Calculated properties

Compound, Space group, Case, Method, Remark, ⁹¹Zr hyperfine interaction tensor eigenvalue closest to zero [MHz], ⁹¹Zr hyperfine interaction tensor eigenvalue of second-largest magnitude [MHz], ⁹¹Zr principal hyperfine coupling constant of largest magnitude [MHz]
monoclinic zirconium oxide, -, "F dopant on an O site, charge 0, spin 1/2, on the O site with 3 Zr at a mean 2.09 Å, about C1 symmetry, nucleus: Zr with 6 O at 2.09 to 2.29 Å and 1 F at 2.22 Å, with the most spin", HSE06, "hardly checked against measurements for such a metal; much of the isotropic part may be the PAW potential's error; the isotropic part is numerically unsure by about 3 MHz; the orbital term is left out, and may be large; the isotropic part lacks core polarization", 35.7, 62.0, 74.8
ZrSiO4, I41/amd, "vacancy of Zr, charge -3, spin 1/2, about Cs symmetry, nucleus: Zr with 8 O at 1.97 to 2.38 Å, 2.37 Å from the atom with the most spin", HSE06, this charge is never the stable one; the state is in doubt; the isotropic part is numerically unsure by about 3 MHz; the isotropic part lacks core polarization, 7.35, 7.90, 8.66